Formula, Symmetry, Theory, Result
AsBaRbS4, P21/m, r2SCAN+rVV10, mean net atomic charge of Rb from Bader analysis 0.85 e; mean net atomic charge of Ba from Bader analysis 1.51 e; mean net atomic charge of As from Bader analysis 1.19 e; mean net atomic charge of S from Bader analysis -0.89 e
intermetallic Y6Mn2Ga, Immm, r²SCAN, occupation n_4d per Y atom 2.1; occupied Y 4d band centre relative to EF -1.24 eV; occupation n_3d per Mn atom 5.6; occupied Mn 3d band centre relative to EF -2.96 eV; occupation n_4s per Ga atom 1.3; occupied Ga 4s band centre relative to EF -6.12 eV
RbKHfS3 (rubidium potassium hafnium sulfide), C2/c, r2SCAN+rVV10, average electron effective mass 1.40 m_0
MgSnP14, Pnma, r²SCAN, formation enthalpy -0.14 eV per atom
intermetallic Zr12InSn3, P4/mmm, r²SCAN, principal EFG component Vzz at the In site -0.28 ×10²¹ V/m²; electric field gradient asymmetry η at the indium nucleus 0.00; size of the In NMR quadrupolar coupling CQ 5.19 MHz; highest ν_NQR(In) 0.865 MHz
YMnCrO6, P-31c, r2SCAN+U shifted to the HSE06 gap, theoretical energy difference ΔE (absorption onset minus band gap) 0.05 eV; direct-transition absorption onset at α = 10 × 10⁴ cm⁻¹ 2.04 eV; direct contribution to the absorption coefficient at 589 nm 19 per μm; ideal PCE at 0.5 μm absorber thickness (direct transitions only) 24.0 %
PrPdSn, P-62m, r²SCAN, occupation n_5d per Pr atom 2.2; occupied Pr 5d band centre relative to EF -2.42 eV; occupation n_4d per Pd atom 9.3; occupied Pd 4d band centre relative to EF -3.48 eV; occupation n_5s per Sn atom 1.4; occupied Sn 5s band centre relative to EF -7.68 eV
Cu2FeGeS4, I-4, r²SCAN, Weiss constant θ -117 K